DFT results

| crystal | space group | method | ΔEf [eV per atom] |
|---|---|---|---|
| tetragonal MgHf3 | I4/mmm | DFT-r2SCAN | 0.10 |
| orthorhombic ScMoSi | Pnma | DFT-r2SCAN | -0.66 |
| K2AgCuCl6 | C2/m | r2SCAN+rVV10 | -1.37 |
| Na4ZnMnO6 | C2 | r2SCAN+U | -1.60 |
| BaMg2Ti2O7 | Imm2 | DFT-r2SCAN | -3.24 |
| BaCa2MgRh | P4/mmm | DFT-r2SCAN | -0.22 |
| hexagonal Nb5Si4 | P63/mcm | DFT-r2SCAN | -0.62 |
| orthorhombic Cs2CdHfS4 | Fddd | r2SCAN+rVV10 | -1.47 |
| orthorhombic CaSn | Cmcm | DFT-r2SCAN | -0.74 |
| Dion–Jacobson KCa2Nb3O10 | P21/m | DFT-r2SCAN | -3.06 |
| orthorhombic CaLa6Zn5 | Cmmm | DFT-r2SCAN | -0.24 |
| tetragonal NiC4N6 | P42/mnm | DFT-r2SCAN | 0.31 |